First-principles data

| crystal | symmetry | method | remark | total energy with respect to the I4/mmm-ordered phase [meV/atom] |
|---|---|---|---|---|
| Ca₄BiTe₂Br | No. 67 | MS2 | doubtful: it includes the strain energy of another functional's geometry | 16.11 |
| Yb₄SiSe₃ | No. 47 | SG4 | doubtful: it includes the strain energy of another functional's geometry | -20.55 |